Hf2NbMo2C5 (I4/mmm) | PET-MAD-S 1.6 (machine-learned potential) | mean atomic volume: 11.3 Å3/atom
InAlO3 (P6_3/mmc), keeping the InGaO3 lattice | MACE-MPA-0 (machine-learned potential) | elastic stiffness coefficient c44: 101.5 GPa | Poisson's ratio (Voigt–Reuss–Hill average): 0.254 | polycrystalline P-wave velocity: 6.720 km/s | speed of sound (shear waves, polycrystal): 3.861 km/s | elastic Debye temperature θD: 557.5 K